Calculated properties

crystal, case, method, remark, "segregation energy at the most stable site, relative to a substitutional site in bulk Al (negative = favorable segregation) [eV]"
Ni at the Σ5 (210)[001] symmetric tilt grain boundary in fcc Al, one solute atom per 0.89 nm², GGA-PBEsol, the same calculation in r2SCAN missed its lab check; may depend on the cell's size, -1.00